| crystal | symmetry | case | method | remark | result |
|---|---|---|---|---|---|
| fluorinated monoclinic HfO2(-111), with 18.3 F per nm², after adding 3.1 HF per nm² | - | one impact of a neutral 25 eV Ar atom, perpendicular incidence, path 1.60 Å from one F lying 2.5 Å below the top and 0.76 Å from a second F lying 3.6 Å below the top, slab temperature 0 K, at the time of largest force on the projectile | r2SCAN | not checked against measurements; one trajectory, not a mean | potential energy U, with U = 0 for the slab at rest and the projectile infinitely far away 9.07 eV |
| α-quartz silicon(IV) oxide | P3_221, no. 154 | Zr–Li defect pair (Zr_Si–Li_i), spin-polarized, total moment 0 μB at charge state +1 and 1 μB at charge state 0 | r2SCAN | from an extrapolated curve; such values missed their lab check | energy released on relaxing charge state 0 from the equilibrium geometry of charge state +1 to its own 1.17 eV; HR factor, q = 0, starting at the q = +1 geometry 32 |
| reaction HfCp2Cl* → HfCpCl* + (Cp)* on Hf/N-terminated HfN(100) | - | - | r2SCAN+rVV10//rev-vdW-DF2 | this method puts whole depositions too far uphill | reaction energy with each species adsorbed separately -0.43 eV |
| tetragonal (P4mm) PbZr0.5Ti0.5O3(001) sandwiched between short-circuited Pd(001) electrodes | - | 16 cation planes thick, ending in (Zr,Ti)O2 below and PbO above, ordered alloy, fcc Pd strained to fit the film, single domain, polarized toward the top interface, planes counted from the interface that the polarization points away from | r2SCAN+rVV10 | not checked against measurements | DOS(EF) of cation plane 13 0.00075 per eV per cation; DOS(EF) of cation plane 14 0.0062 per eV per cation; DOS(EF) of cation plane 15 0.014 per eV per cation; DOS(EF) of cation plane 16 0.14 per eV per cation |
| bixbyite yttrium sesquioxide | - | Ge–N defect pair (Ge_Y–N_O), charge +1, C1 symmetry, local vibrational mode: the 3rd highest of 4 | r2SCAN | may lie within the host's longitudinal optical band | fraction of the mode's kinetic energy on one O atom 2.85 Å from the defect N atom 0.22; proportion of the vibrational mode's kinetic energy localised on the nitrogen of the defect 0.12; fraction of the mode's kinetic energy on one O atom 3.01 Å from the defect N atom 0.12; kinetic energy fraction of the mode localized on a Ge neighbor at 1.86 Å from the defect N 0.06; mode KE fraction on one nearby O 0.02; fraction of the mode's kinetic energy on one O atom 3.03 Å from the defect N atom 0.02 |
| shorted capacitor of polar (Pca21) Hf0.5Zr0.5O2 (001) on Ti-ended TiN(111) and under Ta-ended TaN(111) | - | 8 cation planes thick, ordered alloy, rock-salt TiN and rock-salt TaN strained to fit the film, abrupt single-domain model, polarization counted from cubic fluorite, polarized away from the top interface | LDA on r2SCAN+rVV10 geometries | the same calculation in HSE06 missed its lab check; an electrode reconstructed; the film became distorted at an interface | Φn (P pointing away from the interface) 0.79 eV; Schottky barrier for electrons ΦBn (P toward the contact) 0.27 eV; hole Schottky barrier height with polarization pointing away from the interface 3.17 eV; hole barrier height for polarization directed toward the interface 3.69 eV |
| step IrH(CO)4* + O* → IrH(CO)3* + CO2* on Ir(111) with a preadsorbed O coverage of 7.4 nm⁻² | - | simulation cell of 1.61 nm² in the surface plane | harmonic transition-state theory on rev-vdW-DF2 | this method missed its lab check on clean surfaces' barriers; an adsorbed state may be short-lived; the barrier may be too low, as DFT didn't follow the whole path; DFT didn't follow the whole path; an earlier saddle may be higher; may be too fast, as any rise to the separated fragments isn't counted | lg(kf/s⁻¹) at 200 °C, site-normalised, unit coverages 5.3; lg(kf/s⁻¹) at 300 °C, site-normalised, unit coverages 6.6; lg(kf/s⁻¹) at 400 °C, site-normalised, unit coverages 7.5 |
| wurtzite Al0.75Y0.25N(0001) film sandwiched between C-terminated TaC(111) electrodes under short-circuit conditions | - | 8-cation-plane alloy film, zigzag-chain minority-cation order, TaC (rock salt) strained to match, abrupt contacts, single-domain state, planes indexed from the contact P points away from | r2SCAN+rVV10 | not checked against measurements; the electrode is strained by up to 6.2% | DOS(EF) of cation plane 7 0.0019 per eV per cation; DOS(EF) of cation plane 8 0.0083 per eV per cation |
| zinc-blende gallium monoarsenide | F-43m, no. 216 | As–Zn defect pair (As_Ga–Zn_Ga), lowest-energy configuration for each charge state | r2SCAN | - | minimum principal component of the elastic dipole tensor for q = 0 (positive = expansive) 1.8 eV; intermediate principal elastic dipole component, charge 0 (sign convention: positive = expansive) 3.3 eV; P1 in the 0 charge state (elastic dipole principal values ordered P1 ≥ P2 ≥ P3, positive for dilatation of the crystal) 3.6 eV |
| 1 ML H(fcc)/Ru(0001) | - | C atom (in C12H31MoN4, which has no bond to the surface; bonded to N and 3 C; one of 2 alike) of reacted Mo(NtBu)2(NMe2)2 (turned into C12H31MoN4 (with H from the slab, with no bond to the surface)), at a coverage of 0.63/nm² | PBEsol ΔSCF on r2SCAN+rVV10 geometries | not checked against measurements; other products may be lower; the hole is probably overscreened in this small cell; a charge-transfer final state, so the main line may lie higher | core-level C 1s binding-energy shift (relative to C bonded to N and 3 C in gaseous Mo(NtBu)2(NMe2)2, after adding the adsorbate-free surface's work function) 0.69 eV |
| zinc-blende GaP | F-43m | Cd on Ga's site next to Si on Ga's site, in its lowest form at each charge | r2SCAN | not checked against measurements | V_rel (q = 0) 5.1 Å^3; (dE_f/dε_∥)_min over orientations, (001) biaxial strain, tension positive, q = 0 -39 meV/%; maximum dE_f/dε over defect orientations for biaxial tensile strain in the (001) plane, charge state 0 -28 meV/%; dE_f/dε for uniaxial stress ∥ [110] (ε > 0 in tension, q = 0, min. over orientations) -21 meV/%; rate of change of the formation energy with uniaxial-stress tensile strain along [110], q = 0, highest value over orientations -13 meV/% |
| pristine NiSi(010) in the Pnma setting with b as the smallest lattice parameter | - | surface Ni atom (bonded to 4 Si, and to 2 C of the adsorbate; 0.1 Å above the adsorbate-free surface's top heavy atom) beside intact adsorbed CoCp2, at a coverage of 0.89/nm² | RPBE ΔSCF on r2SCAN+rVV10 geometries | its lab check passed, but had no case like this; the thin slab distorts; the surface is metastable, as it has a lower form; partly dissociated, with a bond stretched by over 18%; its calibration, in a metal, may not carry over; a bond of the surface opens | Ni 2p3/2 BE (vs. EF, one-point calibration to experiment) 852.94 eV |
| 4H-carborundum | - | Al–vacancy defect pair (Al_Si–V_C), at the hexagonal C site and the quasi-cubic Si site, total magnetic moment 0 μB (charge +1) and 1 μB (charge 0), metastable state of charge +1 | HSE06 | such values missed their lab check | energy released on relaxing charge state +1 from the equilibrium geometry of charge state 0 to its own 0.48 eV; HR factor, q = +1, starting at the q = 0 geometry 9.8; effective phonon energy ħΩ in charge state +1, along the +1/0 configuration coordinate 43 meV; energy released on relaxing charge state 0 from the equilibrium geometry of charge state +1 to its own 0.42 eV; HR factor, q = 0, starting at the q = +1 geometry 8.8; effective phonon energy ħΩ in charge state 0, along the +1/0 configuration coordinate 41 meV |
| amorphous Ga-Zn-O with Ga:Zn = 1:2 | - | 12 non-hydroxyl O atoms (those within 4 Å of the defect) at interstitial H (charge +1; as a hydroxyl; nearest metals Ga at 2.5 Å, Zn at 2.6 Å, Zn at 2.7 Å, Ga at 2.8 Å and Zn at 3.0 Å) | r2SCAN | not checked against measurements; a learned potential made the glass; includes a lasting rearrangement of the glass; without the cell's charged background, about 0.2 eV higher per unit of positive charge | average initial-state O 1s BE shift vs. the same atoms in the defect-free cell 0.04 eV |
| α-aluminum(III) oxide | R-3c, no. 167 | Sc dopant on an Al site (Sc_Al), charge state -1, 1 unpaired electron, free-carrier scattering neglected, defect concentration 1 × 10²⁰ cm⁻³ | HSE06 (partly with r2SCAN force constants) + T-matrix and Boltzmann transport | the same calculation in r2SCAN missed its lab check on dopants that give free carriers; leaves out scattering by the defect's spin or reorientation | mode-averaged phonon scattering rate at 2 THz due solely to defect-induced mass disorder 0.035 ns⁻¹; mode-averaged phonon scattering rate at 3 THz due solely to defect-induced mass disorder 0.21 ns⁻¹; mode-averaged phonon scattering rate at 4 THz due solely to defect-induced mass disorder 0.83 ns⁻¹; mode-averaged phonon scattering rate at 6 THz due solely to defect-induced mass disorder 11 ns⁻¹; mode-averaged phonon scattering rate at 8 THz due solely to defect-induced mass disorder 40 ns⁻¹; mode-averaged phonon scattering rate at 12 THz due solely to defect-induced mass disorder 23 ns⁻¹ |
| O interstitial defect in the vicinity of the monoclinic HfO2(001)/a-SiO2 interface | - | 2.1 Å into the monoclinic HfO2 from interface 1, bonded to 1 O at charge +2, bonded to 1 Hf + 2 Si at charge -2 | TASK | one site in one model; a metastable level in HSE06; includes a wider rearrangement of the stack; the defect moves or rebonds away from this site; its depth differs with its charge; the same calculation in HSE06 missed its lab check | trap level Et(+2/+1) above EV of monoclinic HfO2 3.00 eV |